formula	symmetry	system	functional	remark	substitutional energy [eV]
zinc silicate-V	Imma	substitutional Ga impurity at the Zn site (site 2 of 3), 1 of 8 replaced	HSE06 hybrid DFT	doubtful: it includes the strain energy of another functional's geometry	1.9
Si3Ti2	Fmmm	substitutional Sb impurity at the Si site (site 1 of 2), 1 of 18 replaced	SevenNet-0 (machine-learned potential)	-	-0.5